First-principles data

r2SCAN predicts that Be₅STe₄ (No. 44) has an electron effective mass m* of 0.39 m0.

As measured, Ag2Te (β, Fm-3m) has an electron mass of 0.11 m_e. OFR2 predicts that Ag2Te (Cmcm) (remark: doubtful: the gap is so narrow that the bands may be inverted) has an electron effective mass m* of 0.21 m0.

HSE06 gives zinc-blende magnesium telluride (P = 1.5 GPa) an electron effective mass m* of 0.18 m0.

HSE06 gives SiGeC2 (P3m1) an electron effective mass m* of 0.38 m0.

r²SCAN+D3(BJ) predicts that Ge6H22N2O6P2 (P21/c) has an electron effective mass m* of 0.97 m0.

PBEsol gives MgCd2Hg2S5 (R3m) (at 8 GPa) an electron effective mass m* of 0.09 m0.

LDA predicts that AgGaMg₂SeTe₃ (No. 8) has an electron effective mass m* of 0.11 m0.

SCAN predicts that F₂STh (No. 59) (remark: doubtful) has an electron effective mass m* of 2.40 m0.

GLLB-SC gives Ge3Cl2Br4 (P-3m1) (+2.4% biaxial strain in the (0001) plane) an electron effective mass m* of 0.51 m0.

HSE06+D3 gives C₁₂H₆N₂O₂S (No. 14) (P = 6 GPa) an electron effective mass m* of 2.58 m0.

PBEsol+U predicts that YLiO2 (P63/mmc) has an electron effective mass m* of 0.49 m0.

r²SCAN+D3(BJ) predicts that monoclinic benzene (C6H6) (P21/c) has an electron effective mass m* of 1.42 m0.

HSE06 predicts that AsRuSe (No. 14) has an electron effective mass m* of 1.48 m0.

r2SCAN predicts that AgCuO₄P₂ (No. 1) has an electron effective mass m* of 1.61 m0.

HSE06 gives Cs2InBiBr6 (Fm-3m) (-2% biaxial strain in the (001) plane) an electron effective mass m* of 0.17 m0.

r2SCAN predicts that Ac2HfN2S2 (I4/mmm) (+1.5% uniaxial strain along [001]) has an electron effective mass m* of 0.42 m0.

r²SCAN+D3(BJ) predicts that C10H8BrAs3O2 (P21/m) has an electron effective mass m* of 3.18 m0.

r²SCAN+D3(BJ) predicts that BiCsKLaSe₄ (No. 10) (remark: doubtful) has an electron effective mass m* of 0.33 m0.

r2SCAN predicts that AsK₃P₂ (No. 15) (uniaxial ε_[100] = +1.6%, ε_⊥ = 0) has an electron effective mass m* of 2.79 m0.

PBEsol gives MgO₄Zn₃ (No. 8) an electron effective mass m* of 0.20 m0.

GLLB-SC predicts that CaIrO3-type aluminum(III) oxide (P = 4.5 GPa) has an electron effective mass m* of 0.42 m0.

rev-vdW-DF2 gives SbAs7O12 (P1) an electron effective mass m* of 1.23 m0.

Experiment gives ZnS (phase not stated) an electron mass of 0.28 m_e (300 K). LDA predicts that 6H-zinc monosulfide has an electron effective mass m* of 0.16 m0.

HISS+SOC predicts that LiLu₂NbO₆ (No. 14) ((010) in-plane biaxial strain of +1.6%, no out-of-plane cell relaxation) has an electron effective mass m* of 1.39 m0.